Computed values

Q: What does r²SCAN+rVV10 give for the removal of one surface atom as InF3(g) on hydroxylated bixbyite In2O3(111), with 3.4 bridging OH per nm², after replacing 3.4 OH per nm² by F (1.78 nm² supercell) (remark: not checked against measurements; an upper bound)?
A: The energy of removal at the most favourable site found, using surface ligands where any are needed is 7.75 eV.

Q: What does r²SCAN+rVV10 give for the removal of one surface atom as H2O(g) on (101)-oriented anatase-phase TiO2 with HBr adsorbed on its previously bare surface at an areal density of 1.7 nm⁻² (1.16 nm² supercell) (remark: not checked against measurements; an upper bound)?
A: The energy of removal at the most favourable site found, using surface ligands where any are needed is 2.29 eV.

Q: What does r²SCAN+rVV10 give for the removal of one surface atom as SiCl2(g) on Si(110), with one H on each top Si atom, after adsorbing 3.2 HCl per nm² (1.25 nm² cell) (remark: not checked against measurements; a rebuilt layer, which a real surface needn't reach; an upper bound)?
A: The energy of removal at the most favourable site found, using surface ligands where any are needed is 1.87 eV.

Q: What does rev-vdW-DF2//r²SCAN+rVV10 give for the removal of one surface atom as Ag(g) on initially clean Ag(100) after adsorption of 6.0 Cl atoms per nm² (1.33 nm² supercell) (remark: not checked against measurements; an upper bound)?
A: The energy of removal at the most favourable site found, using surface ligands where any are needed is 3.12 eV.